DFT results

When a C atom (bonded to 3 H and C) of intact adsorbed MeCHO on (2×2)-O/Ru(0001) (0.25 ML, hcp hollow) (surface coverage 0.99 nm⁻²) is calculated with r²SCAN ΔSCF on r²SCAN+rVV10 geometries (remark: not checked against measurements), the initial-state part of the C 1s shift (relative to C bonded to 3 H and C in gaseous MeCHO, after adding the adsorbate-free surface's work function) is 1.45 eV.